First-principles data

Within BEEF-vdW, Sn4CuPd2 (R-3m, No. 166) (P = 3 GPa) is found to have an average volume per atom of 21.4 Å3/atom. Within r2SCAN, YLaO3 (P-6m2, No. 187) is found to have an average volume per atom of 20.6 Å3/atom. Within PET-OMat-S (machine-learned potential), BeCdSn2Bi4 (I-4) is found to have an average volume per atom of 35.7 Å3/atom. FeTi4 (I4/m, No. 87) (biaxial ε∥ = -0.8%, (001) plane) was studied in PBEsol, where its average volume per atom equals 14.7 Å3/atom.